First-principles data

Q: What does r²SCAN+rVV10//rev-vdW-DF2 give for the reaction Ir(MeCp)(cod)(g) + 9/2 CH3CH(CH3)OH(g) → Ir(s) + 9/2 CH3C(CH2)OH(g) + 7 C2H4(g) (cod: 1,5-cyclooctadiene) (remark: this method missed its lab check, putting depositions too far uphill)?
A: The ΔE_elec of reaction is 7.79 eV, the Δ_rG at 200 °C, p_i = 1 bar for every gas is 2.02 eV, the Δ_rG at 300 °C, p_i = 1 bar for every gas is 0.95 eV and the Δ_rG at 400 °C, p_i = 1 bar for every gas is -0.11 eV.

Task: estimate the LAK on r²SCAN geometries result for an O atom (bonded to 4 In; to 3 In without the defect; 2.83 Å from the defect) at interstitial H (charge -1; as a hydroxyl; nearest metals Zn at 2.5 Å, In at 2.6 Å, In at 2.6 Å, In at 2.7 Å and In at 3.1 Å) in In-Zn-O in the amorphous phase (In:Zn at. ratio 5:1) (remark: such values missed their lab check; a learned potential made the glass; it may ionize in a larger cell; metals trap two of the electrons, and in HSE06 such forms are almost never as stable as charge +1; includes a lasting rearrangement of the glass).
Answer: ¹⁷O quadrupole coupling constant (C_Q) 1.94 MHz

Q: What does r²SCAN give for an O atom (bonded to 2 Ga and 1 Zn at 1.85 to 1.98 Å) in Ga-Zn-O in the amorphous phase (Ga:Zn at. ratio 1:1) (defect-free, quenched sample 7) (remark: such values missed their lab check; a learned potential made the glass)?
A: The ¹⁷O quadrupole coupling constant (C_Q) is 5.68 MHz and the quadrupolar asymmetry parameter η_Q is 0.18.

Task: estimate the transition-state theory on RPBE//r²SCAN+rVV10 result for the etch step (*Ge)GeBr3 + HBr(g) → *GeH + GeBr4(g) (HBr breaking the last Ge-Ge back bond; once the site has reacted with 2 Br2) on Ge(100)-(2×1), with one Br on each dimer atom (1.28 nm² cell) (remark: r2SCAN+rVV10 missed its lab check on barriers; a barrierless path may exist; a higher saddle may lie on the way; includes the strain of a crowded layer; other bonds change too; the saddle covers only a later part of the step).
Answer: log10 of the barrier-crossing rate constant in s⁻¹ from the path's initial state at 25 °C -13.3, log10 of the barrier-crossing rate constant in s⁻¹ from the path's initial state at 250 °C -2.9 and log10 of the barrier-crossing rate constant in s⁻¹ from the path's initial state at 600 °C 2.7

Q: What does DD-PBE0 on HSE06 geometries give for Rh_Si in beta-trisilicon tetranitride (space group P63/m, hexagonal) (charge -2, spin 3/2, about Cs symmetry, nucleus: N with 2 Si at 1.64 to 1.65 Å and 1 Rh at 2.00 Å, 2.0 Å from the atom with the most spin)?
A: The ¹⁴N isotropic hyperfine coupling constant is 7.32 MHz, the axial part b of the ¹⁴N hyperfine interaction (A∥ = a_iso + 2b) is -1.34 MHz, the ¹⁴N quadrupole coupling constant e²qQ/h is -1.26 MHz and the spin density integrated over the atom's Voronoi cell is 0.182 electrons.

Q: What does r²SCAN ΔSCF on r²SCAN+rVV10 geometries give for a Cl atom (bonded to Hf, and to Ga of the surface; one of 4 alike) of intact adsorbed HfCl4 on bare GaN(10-10) (coverage 1.01 per nm²) (remark: not checked against measurements)?
A: The Cl 2p3/2 XPS chemical shift referenced to the Cl atom bonded to Hf in the free HfCl4 molecule is -1.95 eV, the initial-state contribution to the Cl 2p3/2 core-level shift relative to Cl bonded to Hf in gas-phase HfCl4 is -0.32 eV and the final-state relaxation contribution to the Cl 2p3/2 chemical shift from chlorine bonded to hafnium in the free HfCl4 molecule is -1.63 eV.

Task: estimate the r²SCAN result for a Ga atom (bonded to 4 O; 3.58 Å from the defect) at an O vacancy holding one H (charge +1; as H on metal; the missing O was bonded to 3 Ga; nearest metals Ga at 1.7 Å, Ga at 1.9 Å, Ga at 2.4 Å, Ga at 3.6 Å and Ga at 3.8 Å) in amorphous In-Ga-Zn-O (In:Ga:Zn = 1:4:1) (remark: not checked against measurements; a learned potential made the glass; without the cell's charged background, about 0.2 eV higher per unit of positive charge; with the core hole its sign may differ).
Answer: Ga 1s XPS binding energy shift (initial-state approximation) referenced to the mean of all Ga sites in the defect-free film 0.20 eV and initial-state Ga 1s core-level shift (CLS) from the same atom's binding energy in the pristine structure 0.28 eV

Q: What does DD-PBE0 on HSE06 geometries give for Y_Zr in monoclinic zirconium(IV) oxide (space group P21/c, monoclinic) (charge 0, spin 1/2, about C1 symmetry, nucleus: O with 3 Zr at 2.06 to 2.18 Å, 2.68 Å from the atom with the most spin) (remark: a lower, rearranged state exists)?
A: The isotropic hyperfine parameter a for ¹⁷O is -9.68 MHz, the anisotropic ¹⁷O hyperfine coupling constant b (A∥ = a + 2b) is -11.8 MHz and the spin density integrated over the atom's Voronoi cell is 0.069 electrons.